First-principles data

Task: estimate the DFT-r2SCAN result for hexagonal NaAcS2 (P63/mmc).
Answer: E_f -2.07 eV per atom

Q: What does DFT-r2SCAN give for tetragonal ReBe12 (I4/mmm)?
A: The E_f is -0.12 eV per atom.